compound, symmetry, case, functional, remark, result
monoclinic ordered NaLiMg₀.₅Zn₀.₅Te₂, Cm, uniaxial strain ε = +1.2% along [010], r2SCAN+rVV10, -, conduction-band effective mass 0.20 m_0
MgTaCo4Ga2, P4/mmm, +1.5% uniaxial strain along [110], SevenNet-0 (machine-learned potential), -, energy relative to the unstrained structure 0.535 meV per atom; uniaxial stress σ (positive in tension) 0.858 GPa
RuIn3, P42/mnm, -1.6% uniaxial strain along [100], HSE, -, volume 22.2 Å^3/atom
hexagonal VCu₃, P6₃/mmc, -, r²SCAN, not the ground state, density 8.093 g/cm3; mean NN distance 2.569 Å; a-axis length 5.215 Å; unit-cell edge length c 4.208 Å; shortest Cu–X distance (X any atom) 2.558 Å
Sr2GaNbO6, I4/m, -, r²SCAN, -, ΔHf -3.02 eV atom⁻¹
rhombohedral Au₂InSn₄, R3̄m, -, HSE, doubtful, DOS within ~0.2 eV of EF 0.366 states/eV per atom
tetragonal Ca₃AsBrCl₂, P4/mmm, -, HSE, -, calculated band gap 2.64 eV
tetragonal NiIr₇, I4/mmm, keeping the NiCu₇ lattice, r²SCAN, -, DOS within ~0.2 eV of EF 0.837 states/eV per atom; isotropic shear modulus μ (Hill approximation) 386.9 GPa; Hill Young's modulus EH 1012 GPa; elastic stiffness constant C11 1230 GPa; elastic stiffness constant C12 702.2 GPa; elastic stiffness constant C13 704.8 GPa